DFT results

At the r²SCAN on HSE06 geometries level, the N-vacancy pair (N(As)–V(Ga)) in ZB gallium arsenide (charge -1, spin 1, about Cs symmetry) shows a spin population summed over all As atoms of 1.69 electrons, a spin population summed over all Ga atoms of 0.28 electrons and a spin population summed over all N atoms of 0.03 electrons.